Calculated properties

DFT-PBEsol run on 5-atom nickel cluster on the (0001) surface of titanium, lowest in energy among the flat-lying isomers (remark: the program warned about an electronic state; the slab's magnetism may be an artefact) finished: minimum Ni–Ni distance within the cluster = 2.48 angstrom, closest contact with a surface Ti atom = 2.28 angstrom, net spin magnetisation of the cluster by Hirshfeld partitioning = 0.0 Bohr magnetons, adhesion energy relative to the free cluster frozen in its supported geometry (positive = bound) = 20.67 eV
r2SCAN+rVV10 run on β-ZrF4(100) with one added ZrF4 unit, reaction ZrCl3* + F* → ZrFCl3(g) at the added Zr atom (originally bonded to 6 F), 1.54 nm² cell (remark: not checked against measurements) finished: energy change on desorption of the etch product = 1.78 eV
CCSD(T)//ωB97X-D3(BJ) run on gas-phase dissociative electron attachment e⁻ + MoOCl(OMe) → MoCl(OMe) + O⁻ (remark: not checked against measurements; some of this molecule's thresholds have a large triples correction) finished: thermochemical threshold Eth(0 K) = 5.44 eV
PBEsol (partly with r2SCAN force constants) + T-matrix and Boltzmann transport run on gallium monoarsenide, substitutional Se impurity at the As site, charge state +1, free-carrier scattering neglected, defect concentration 1 × 10²⁰ cm⁻³, T = 300 K, RTA (remark: the same calculation in r2SCAN missed its lab check on dopants that give free carriers; the defect's scattering is probably a little low) finished: cut-off frequency below which phonon modes account for 50% of the lattice heat conduction = 1.5 THz, phonon mean free path Λ corresponding to a normalized cumulative thermal conductivity of 50% = 230 nm
r2SCAN+rVV10 run on MoN/o-Hf₀.₅Zr₀.₅O₂/MoN stack in short circuit ((111)-oriented Pca2_1 film, N-terminated (0001) electrodes), 6 cation planes thick, ordered alloy, NiAs-type MoN strained to fit the film, abrupt single-domain model, polarization counted from cubic fluorite, planes counted from the interface that the polarization points away from (remark: not checked against measurements; the electrode is strained by up to 5.4%; an electrode reconstructed) finished: N(EF) in cation plane 1 = 0.016 per eV per cation, N(EF) in cation plane 2 = 0.0013 per eV per cation, N(EF) in cation plane 3 = 7.7e-05 per eV per cation, N(EF) in cation plane 4 = 1.4e-05 per eV per cation, N(EF) in cation plane 5 = 0.00018 per eV per cation, N(EF) in cation plane 6 = 0.0040 per eV per cation
hybrid DFT (HSE06) run on Al₂O₃ film on the In-terminated InAs(001) substrate, Al atom (bonded to 5 O at 1.81 to 2.21 Å; 1.4 Å into the amorphous Al2O3 from the interface) in a stack (remark: one small model of the interface) finished: IAO atomic charge of aluminum in the electronic ground state = 1.32 e
HSE06 (partly with r2SCAN force constants) + T-matrix and Boltzmann transport run on c-boron nitride, substitutional Zn impurity at the B site, N_defect = 1e20 cm^-3, charge state -1, free-carrier scattering omitted (remark: the same calculation in r2SCAN missed its lab check on dopants that give free carriers) finished: phonon thermal conductivity at 300 K with the defect's mass mismatch but unchanged force constants = 389 W/m·K
HSE06 on r2SCAN geometries run on amorphous Ga2O3, O atom (neighbours Ga at 1.84 Å (which has 4 O), Ga at 1.88 Å (4 O), Ga at 1.95 Å (5 O); 2.58 Å from the defect) at interstitial H (charge -1; as H on metal; nearest metals Ga at 1.6 Å, Ga at 2.5 Å, Ga at 2.6 Å, Ga at 2.8 Å and Ga at 3.7 Å) (remark: such values missed their lab check; a learned potential made the glass; usually not the lowest form at this charge; includes a lasting rearrangement of the glass) finished: C_Q(¹⁷O) = 6.45 MHz, quadrupolar asymmetry parameter ηQ = 0.36
PBE0-D3(BJ)//ωB97X-D3(BJ) run on gas-phase dissociative electron attachment e⁻ + SeCl(OiPr) → SeCl + OiPr⁻ (remark: not checked against measurements) finished: thermochemical threshold Eth(0 K) = 0.67 eV
TASK run on a regular Si-Si bond with added S near the interface of SiO2 on Si(001) (model 2), 1.9 Å into the Si from interface 1 (remark: one site in one model; one charge is only metastable; the same calculation in HSE06 missed its lab check) finished: defect level (+2/+1) above EV of silicon = -0.57 eV
DFT-PBEsol run on S substituting for Si at the coincidence interface of Si-terminated CoSi2(111) with N-terminated WC-type TaN(0001), one solute atom per 0.86 nm², matched at 7:12 surface cells, rotated by 10.9°, TaN strained by -2.2% and -2.2% (remark: not checked against measurements; an idealized interface, with no sites tried inside the TaN; a lower structure may exist; the clean interface may be only metastable) finished: E_seg,min (from a substitutional site in bulk CoSi₂, negative if bound) = -0.49 eV
r2SCAN+rVV10//rev-vdW-DF2 run on CH₃C(C)CH₃* + O* -> CH₃C(C)CH₂* + OH* on Mo (110) (remark: the same calculation in rev-vdW-DF2 missed its lab check) finished: ΔE‡ from the separately adsorbed reactants = 1.26 eV